{"formula": "amorphous HfO2 with 6.7 F per nm²", "case": "reaction MoO2Cl2 → MoO2Cl* + Cl* at a full inhibitor layer of (dimethylamino)trimethylsilane (bound by SiMe3(NMe2) + F* → C2H6N* + SiC3H9F; 2.5 per nm²), 1.19 nm² cell", "xc": "r2SCAN+rVV10", "remark": "not checked against measurements; one patch of a glass that a learned potential made; the slab has a lower form", "reaction energy (from the separated reactants to the adsorbed products) [eV]": -1.30}
{"formula": "bare Mo(110)", "case": "reaction [C4H9O3P]H* + MoF6 → [C4H9O3P]MoF5* + HF at a full inhibitor layer of butylphosphonic acid (bound by BuPO3H2 → PC4H10O3* + ½ H2; 5.9 per nm²), less one molecule per cell,, 1.54 nm² cell", "xc": "rev-vdW-DF2//r2SCAN+rVV10", "remark": "not checked against measurements; from a constrained structure, not a true saddle; the reference layer relaxed to a lower form; the top may be a constrained point on the way into the layer", "transition-state energy (relative to the separated reactants) [eV]": -0.10}